Calculated properties

alpha-Al2O3, defect pair of Si replacing Al and a missing Al atom by HSE06 (remark: Si_Al–v_Al(+2) can rearrange into a lower defect; the host may rearrange around Si_Al–v_Al(+2); Si_Al–v_Al can rearrange into a lower defect; the host may rearrange around v_Al(+1); v_Al can rearrange into a lower defect) → binding energy (Si_Al^+1 + V_Al^+1 → (Si_Al–V_Al)^+2, positive means attraction) 0.10 eV
(112)-oriented YCoIn5 surface [P4/mmm, #123], terminated by 2 In over YCoIn by r²SCAN → surface energy σ 0.88 J/m²